Computed values

| Crystal | Case | Theory | Remark | Result |
|---|---|---|---|---|
| O-site H (H_O) in a low-density amorphous InGaZnO4 model (5.53 g/cm³) | mean over 3 sites with 3×In + 1×Ga around each | HSE06 | a learned potential made the glass; not checked against measurements; leaves out levels buried in the valence band; some of its traps are shallow in r2SCAN, and may ionise in a larger cell | occupied defect-state KS energy minus CBM energy, charge -1 -1.45 eV |
| an O vacancy holding one H in amorphous In-Ga oxide (In:Ga = 1:2) | mean over 3 sites with 1 In + 3 Ga around the site | HSE06 | a learned potential made the glass; not checked against measurements; leaves out levels buried in the valence band; some of its traps are shallow in r2SCAN, and may ionise in a larger cell | occupied defect-state KS energy minus CBM energy, charge -1 -1.19 eV |
| H interstitial in amorphous Ga-Zn-O (Ga:Zn = 1:2) | mean across sites | DD-PBE0 | a learned potential made the glass; not checked against measurements; leaves out levels buried in the valence band, so may be too shallow; some of its traps are shallow in r2SCAN, and may ionise in a larger cell | filled Kohn-Sham defect level relative to the conduction band minimum (charge -1, as a hydroxyl beside two trapped electrons) -2.23 eV |
| an O vacancy holding one H in amorphous In-Ga-Zn oxide (In:Ga:Zn = 1:1:2) | mean over sites | HISS | a learned potential made the glass; not checked against measurements; leaves out levels buried in the valence band, so may be too shallow; some of its traps are shallow in r2SCAN, and may ionise in a larger cell | occupied defect-state KS energy minus CBM energy, charge -1 -1.45 eV |
| O vacancy in amorphous In–Ga–O with a cation ratio In:Ga of 2:1 | mean across sites | HSE06 | a learned potential made the glass; probably too shallow; leaves out levels buried in the valence band, so may be too shallow; some of its traps are shallow in r2SCAN, and may ionise in a larger cell | occupied defect-state KS energy minus CBM energy, charge 0 -0.99 eV |
| O vacancy in amorphous In–Ga–O with a cation ratio In:Ga of 1:1 | mean for 3 oxygen sites, each surrounded by 3 Ga | HSE06 | a learned potential made the glass; probably too shallow; leaves out levels buried in the valence band; some of its traps are shallow in r2SCAN, and may ionise in a larger cell | occupied defect-state KS energy minus CBM energy, charge 0 -1.64 eV |
| oxygen vacancy in amorphous In–Ga–Zn–O (In:Ga:Zn = 4:1:1) | mean across sites | HISS | a learned potential made the glass; leaves out levels buried in the valence band, so may be too shallow; some of its traps are shallow in r2SCAN, and may ionise in a larger cell | occupied defect-state KS energy minus CBM energy, charge 0 -1.47 eV |
| H interstitial in amorphous Ga-Zn-O (Ga:Zn = 1:5) | mean across sites | HSE06 (relaxed in HSE06) | a learned potential made the glass; not checked against measurements; leaves out levels buried in the valence band, so may be too shallow; some of its traps are shallow in r2SCAN, and may ionise in a larger cell | filled Kohn-Sham defect level relative to the conduction band minimum (charge -1, as a hydroxyl beside two trapped electrons) -1.06 eV |